GGA-PBEsol predicts that La2CoGe2 in C2/m has a heat of formation of -0.67 eV atom⁻¹.
HSE06 gives an Au_Cu center in PtCuZn3 in C2/c (1 out of 6) a N(E) within ~0.4 eV of EF of 0.234 states/eV per atom.
GGA-PBEsol gives a neutral Ti_Zr center (site 2 of 2) in ordered Zr0.5Ti0.5N in P-3m1 (48 atoms per supercell, pure elements as reference) a formation energy of 0.13 eV.
PET-MAD-S 1.6 (machine-learned potential) gives Zr4Ag3 in I4/mmm a lowest q = 0 optical phonon frequency ν_opt (minus sign if imaginary) of 75.23 1/cm.
AM05 predicts that the (100) face of Pb4SnSe5 in Immm (6.4 Å slab) has a vacuum work function of 4.35 eV.
LDA predicts that a neutral V_Br center in MoOBr4 in I4 (30-atom simulation cell) (remark: doubtful: the moment doesn't fit the electron count, so bands are partly filled on this k-mesh) has a calculated largest eigenvalue gap in the neighborhood of the Fermi level of 0.673 eV and a calculated ε(lowest unoccupied) − ε(highest occupied) of 0.000 eV.
PBEsol+DMFT gives TiMoCN in P63mc a maximum PM-phase persistent d-shell moment of 0.213 Bohr magnetons and a maximum equal-time d-shell moment of 1.732 Bohr magnetons.
r²SCAN gives a neutral Fe-on-Cu antisite in quadruple perovskite SrFe4Cu3O12 in Im-3 (40-atom cell) (remark: doubtful) a N(E) within ~0.4 eV of EF of 0.241 states/eV per atom, a spin polarization ratio near the Fermi energy of 20.53 %, a total spin moment ms of the cell of 32.98 Bohr magnetons and a maximum local spin moment of 3.894 Bohr magnetons.
r2SCAN+rVV10 predicts that the (101) face of Rh5Ni4 in I4/mmm (13.2 Å slab) has a N(E) within ~0.2 eV of EF of 1.186 states/eV per atom, a spin polarization ratio near the Fermi energy of -29.70 % and a maximum local spin moment of 1.064 Bohr magnetons.
WC gives the (001) face of marcasite-type ruthenium dinitride (5.3 Å slab) a N(E) within ~0.2 eV of EF of 0.337 states/eV per atom.
HSE06 gives a (100)-oriented film of YSc2Sb3 (approx. thickness: 8 Å, orientation: {110} (parent cubic basis)) a calculated band gap Eg of 0.00 eV.
r²SCAN predicts that a S_Cl center (site 2 of 4) in Sc5CCl8 in C2/m (1 out of 16) has a ΔE_sub of 0.36 eV.
WC gives Ru substituting for Si (site 2 of 3) in orthorhombic BaSi2 in Pnma (1 in 16) a calculated ε(lowest unoccupied) − ε(highest occupied) of 0.000 eV.
r2SCAN+rVV10 gives Mg3MnO4 in I4/mmm (remark: not the ground state) a net spin moment of 0.62 μB per atom.
EAM (force field) predicts that Ta2Mo5 in R-3m has a lowest q = 0 optical phonon frequency ν_opt (minus sign if imaginary) of 117.2 1/cm.
HSE06 gives Sr5TaSb3O15 in P3m1 a heat of formation of -2.40 eV atom⁻¹.